Crystal & System & Functional & Remark & Result \\
\hline
third transition state in the aqueous cleavage of the Si-Si bond of SiF3-SiH3 (a cluster model of silicon) by water (helped by NH3) & 3 further explicit waters, etchant at 1 mol/L, associative path; at this point: 2 H transfers & B3LYP-D4/C-PCM & - & d(Si–Si) for the bond to the leaving group 4.243 Å; magnitude of the imaginary frequency ν‡ 1018 1/cm \\
third intermediate in the aqueous cleavage of the Si-Si bond of SiF3-SiH(SiH3)2 (a cluster model of silicon) by F⁻ & 3 further explicit waters, etchant at 1 mol/L, associative path; at this point: with the bond broken and a new group on the center & B3LYP-D4/C-PCM & - & d(Si–Si) for the bond to the leaving group 5.240 Å; silicon–oxygen distance in the new bond 1.705 Å; ∠(new ligand–central atom–leaving group) 40 ° \\
first intermediate in the aqueous cleavage of the Si-Si bond of SiF3-SiH2PH2 (a cluster model of phosphorus-doped silicon) by F⁻ & 3 further explicit waters, etchant at 1 mol/L, associative path; at this point: adduct & B3LYP-D4/C-PCM & - & d(Si–Si) for the bond to the leaving group 2.342 Å \\
third transition state in the aqueous cleavage of the Si-Si bond of SiF3-Si(SiH3)2GeH3 (a cluster model of SiGe) by HF2⁻ & 3 further explicit waters, etchant at 1 mol/L, associative path; at this point: Si-Si breaks & B3LYP-D4/C-PCM & - & d(Si–Si) for the bond to the leaving group 3.322 Å; magnitude of the imaginary frequency ν‡ 37 1/cm \\
first intermediate in the aqueous cleavage of the Si-Si bond of Si(SiH$_{3}$)F$_{2}$-SiH$_{3}$ (a cluster model of silicon) by OH⁻ & no further explicit waters, etchant at 1 mol/L, associative path; at this point: adduct & B3LYP-D4/C-PCM & - & d(Si–Si) for the bond to the leaving group 2.360 Å; silicon–oxygen distance in the new bond 1.695 Å; ∠(new ligand–central atom–leaving group) 119 ° \\
second intermediate in the aqueous cleavage of the Si-Si bond of Si(OH)2-Si on an edge of a ten-atom cage cut from silicon and capped with H, as on a (100) face (a cluster model of silicon) by OH⁻ with N(CH3)4⁺ & 3 further explicit waters, etchant at 1 mol/L, its parts already together, associative path; at this point: with the bond broken and a new group on the center & B3LYP-D4/C-PCM & - & d(Si–Si) for the bond to the leaving group 4.295 Å \\
transition state in the aqueous cleavage of the Si-Si bond of SiH(SiH3)2-SiH3 (a cluster model of silicon) by water & 1 further explicit water, in pure water, direct path with no adduct; at this point: Si-O forms, Si-Si breaks and H transfer & B3LYP-D4/C-PCM & a structure keeps a stray imaginary mode & d(Si–Si) for the bond to the leaving group 3.157 Å; magnitude of the imaginary frequency ν‡ 131 1/cm; incipient Si–O bond length 1.780 Å; angle between the incoming and leaving groups at the reaction center 75 ° \\
second intermediate in the aqueous oxidation of the Si-Si bond of SiF3-SiF3 (a cluster model of silicon) by peracetic acid & 3 further explicit waters, etchant at 1 mol/L, multistep oxidation; at this point: with the bond whole & B3LYP-D4/C-PCM & - & d(Si–Si) for the bond to the leaving group 2.345 Å \\
third transition state in the aqueous cleavage of the Si-Si bond of SiH2-Si on an edge of a ten-atom cage cut from silicon and capped with H, as on a (100) face (a cluster model of silicon) by OH⁻ with N(CH3)4⁺ & 3 further explicit waters, etchant at 1 mol/L, its parts already together, associative path; at this point: H transfer & B3LYP-D4/C-PCM & - & d(Si–Si) for the bond to the leaving group 4.223 Å; magnitude of the imaginary frequency ν‡ 1315 1/cm \\
second intermediate in the aqueous cleavage of the Si-Si bond of SiH(OH)2-SiH3 (a cluster model of silicon) by HF2⁻ with NH4⁺ & 3 further explicit waters, etchant at 1 mol/L, its parts already together, associative path; at this point: with the bond broken and a new group on the center & B3LYP-D4/C-PCM & - & d(Si–Si) for the bond to the leaving group 4.171 Å; silicon–fluorine distance in the new bond 1.623 Å; ∠(new ligand–central atom–leaving group) 81 ° \\
second intermediate in the aqueous cleavage of the Si-Si bond of SiF2-Si on an edge of a ten-atom cage cut from silicon and capped with H, as on a (100) face (a cluster model of silicon) by HF with H3O⁺ & 3 further explicit waters, etchant at 1 mol/L, its parts already together, associative path; at this point: with the bond broken and a new group on the center & B3LYP-D4/C-PCM & - & d(Si–Si) for the bond to the leaving group 3.722 Å \\
third transition state in the aqueous cleavage of the Si-Si bond of SiH-Si at a corner of a ten-atom cage cut from silicon and capped with H, as on a (111) face (a cluster model of silicon) by HF2⁻ with NH4⁺ & 3 further explicit waters, etchant at 1 mol/L, its parts already together, associative path; at this point: 2 H transfers & B3LYP-D4/C-PCM & - & d(Si–Si) for the bond to the leaving group 3.697 Å; magnitude of the imaginary frequency ν‡ 372 1/cm \\
the second transition state in the aqueous oxidation of the Si-Si bond of Si(OH)3-SiH2F (a cluster model of silicon) by H2O2 & 3 further explicit waters, etchant at 1 mol/L, multistep oxidation; at this point: 2 Si-O bonds form, Si-Si breaks, O-O breaks and H transfer & B3LYP-D4/C-PCM & - & d(Si–Si) for the bond to the leaving group 2.422 Å; magnitude of the imaginary frequency ν‡ 383 1/cm; incipient Si–O bond length 2.475 Å; angle between the incoming and leaving groups at the reaction center 43 ° \\
third transition state in the aqueous oxidation of the Si-Si bond of Si(OH)3-SiH2PH2 (a cluster model of phosphorus-doped silicon) by peracetic acid & 3 further explicit waters, etchant at 1 mol/L, multistep oxidation; at this point: Si-O forms, Si-Si breaks, O-O breaks and H transfer & B3LYP-D4/C-PCM & - & d(Si–Si) for the bond to the leaving group 2.426 Å; magnitude of the imaginary frequency ν‡ 448 1/cm \\
third transition state in the aqueous cleavage of the Si-Si bond of Si(NH2)3-SiH3 (a cluster model of silicon-rich nitride) by OH⁻ & 3 further explicit waters, etchant at 1 mol/L, associative path; at this point: H transfer & B3LYP-D4/C-PCM & - & d(Si–Si) for the bond to the leaving group 4.178 Å; magnitude of the imaginary frequency ν‡ 1157 1/cm \\
the second transition state in the aqueous oxidation of the Si-Si bond of Si(SiH3)2(OH)-SiH3 (a cluster model of silicon) by H2O2 & 4 further explicit waters, etchant at 1 mol/L, multistep oxidation; at this point: Si-O forms, Si-Si breaks, O-O breaks and H transfer & B3LYP-D4/C-PCM & - & d(Si–Si) for the bond to the leaving group 2.472 Å; magnitude of the imaginary frequency ν‡ 116 1/cm \\
second intermediate of Si-Si bond cleavage by F⁻ in water, computed on the Si(SiH$_{3}$)(OH)$_{2}$-SiH$_{3}$ cluster model of silicon & 6 further explicit waters, etchant at 1 mol/L, associative path; at this point: with the bond broken and a new group on the center & B3LYP-D4/C-PCM & - & d(Si–Si) for the bond to the leaving group 4.187 Å; silicon–fluorine distance in the new bond 1.644 Å; ∠(new ligand–central atom–leaving group) 86 ° \\
the intermediate in the aqueous oxidation of the Si-Si bond of SiF3-SiH3 (a cluster model of silicon) by peracetic acid with HF & 3 further explicit waters, etchant at 1 mol/L, its parts already together, multistep oxidation; at this point: adduct & B3LYP-D4/C-PCM & - & d(Si–Si) for the bond to the leaving group 2.357 Å; silicon–oxygen distance in the new bond 1.825 Å; ∠(new ligand–central atom–leaving group) 87 ° \\
second intermediate on the aqueous OH⁻ pathway for breaking the Si-Si bond of the Si(OH)$_{3}$-SiH$_{2}$F silicon cluster & 3 further explicit waters, etchant at 1 mol/L, associative path; at this point: with the bond broken and a new group on the center & B3LYP-D4/C-PCM & - & d(Si–Si) for the bond to the leaving group 4.200 Å \\
first transition state in the aqueous oxidation of the Si-Si bond of Si(SiH3)3-SiH3 (a cluster model of silicon) by H2O2 with NH3 & 3 further explicit waters, etchant at 1 mol/L, its parts already together, multistep oxidation; at this point: Si-O forms & B3LYP-D4/C-PCM & the vibrations don't confirm a saddle & d(Si–Si) for the bond to the leaving group 2.342 Å; magnitude of the imaginary frequency ν‡ 25 1/cm \\
third transition state along the aqueous HF$_{2}$⁻ etching pathway of silicon, modeled as Si-Si bond cleavage in the SiH(SiH$_{3}$)$_{2}$-SiH$_{3}$ cluster & 1 further explicit water, etchant at 1 mol/L, associative path; at this point: H transfer & B3LYP-D4/C-PCM & - & d(Si–Si) for the bond to the leaving group 3.697 Å; magnitude of the imaginary frequency ν‡ 561 1/cm \\
third intermediate in the aqueous cleavage of the Si-Si bond of SiF3-Si(SiH3)(GeH3)2 (a cluster model of SiGe) by HF2⁻ & 3 further explicit waters, etchant at 1 mol/L, associative path; at this point: with the bond broken and a new group on the center & B3LYP-D4/C-PCM & - & d(Si–Si) for the bond to the leaving group 4.635 Å \\
the third transition state in the aqueous cleavage of the Si-Si bond of Si(OH)3-SiH2PH2 (a cluster model of phosphorus-doped silicon) by water & 3 further explicit waters, in pure water, associative path; at this point: 2 H transfers & B3LYP-D4/C-PCM & - & d(Si–Si) for the bond to the leaving group 4.356 Å; magnitude of the imaginary frequency ν‡ 312 1/cm \\
the second transition state in the aqueous oxidation of the Si-Si bond of Si(OH)3-Si(SiH3)3 (a cluster model of silicon) by H2O2 & 3 further explicit waters, etchant at 1 mol/L, multistep oxidation; at this point: Si-O forms, Si-Si breaks, O-O breaks and 2 H transfers & B3LYP-D4/C-PCM & - & d(Si–Si) for the bond to the leaving group 2.463 Å; magnitude of the imaginary frequency ν‡ 416 1/cm \\
second transition state in the aqueous cleavage of the Si-Si bond of Si(SiH$_{3}$)(OH)$_{2}$-SiH$_{3}$ (a cluster model of silicon) by F⁻ & no further explicit waters, etchant at 1 mol/L, associative path; at this point: Si-Si breaks & B3LYP-D4/C-PCM & - & d(Si–Si) for the bond to the leaving group 3.594 Å; magnitude of the imaginary frequency ν‡ 51 1/cm \\
first transition state in the aqueous cleavage of the Si-Si bond of SiH(OH)2-SiH3 (a cluster model of silicon) by F⁻ with NH4⁺ & 3 further explicit waters, etchant at 1 mol/L, its parts already together, associative path; at this point: Si-F forms & B3LYP-D4/C-PCM & - & d(Si–Si) for the bond to the leaving group 2.338 Å; magnitude of the imaginary frequency ν‡ 55 1/cm; incipient Si–F bond length 2.256 Å; angle between the incoming and leaving groups at the reaction center 76 ° \\
first transition state in the aqueous oxidation of the Si-Si bond of SiH(OSiH3)(SiH3)-SiH3 (a cluster model of silicon's native oxide) by H2O2 with F⁻ & 3 further explicit waters, etchant at 1 mol/L, its parts already together, multistep oxidation; at this point: Si-O forms and H transfer & B3LYP-D4/C-PCM & - & d(Si–Si) for the bond to the leaving group 2.353 Å; magnitude of the imaginary frequency ν‡ 85 1/cm; incipient Si–O bond length 2.121 Å; angle between the incoming and leaving groups at the reaction center 85 ° \\